First-principles data

According to HSE06, zinc aluminum telluride (#82) (temperature: 300) has a lattice thermal conductivity in its best direction at 300 K by the Boltzmann equation in HSE06 of 6.34 W/(m K), a mean lattice thermal conductivity with one isotope of each element at 300 K by the Boltzmann equation in HSE06 of 5.98 W/(m K), a share of the heat-carrying phonons' scattering that is by four-phonon collisions at 300 K by the Boltzmann equation in HSE06 of 8.6 %, a free path beyond which half of the heat is carried at 300 K by the Boltzmann equation in HSE06 of 102.0 nm, a lattice thermal conductivity along a at 300 K by the Boltzmann equation in HSE06 of 5.57 W/(m K) and a lattice thermal conductivity along b at 300 K by the Boltzmann equation in HSE06 of 5.57 W/(m K).

At the HSE06 level, LaMoO3 (lanthanum molybdenum oxide) (#62) (temperature: 300) (remark: without scattering by spins) shows a lattice thermal conductivity in its best direction at 300 K by the Boltzmann equation in HSE06 of 5.53 W/(m K), a mean lattice thermal conductivity with one isotope of each element at 300 K by the Boltzmann equation in HSE06 of 5.21 W/(m K), a lattice thermal conductivity along a at 300 K by the Boltzmann equation in HSE06 of 5.24 W/(m K), a lattice thermal conductivity along b at 300 K by the Boltzmann equation in HSE06 of 4.72 W/(m K) and a lattice thermal conductivity along c at 300 K by the Boltzmann equation in HSE06 of 5.53 W/(m K).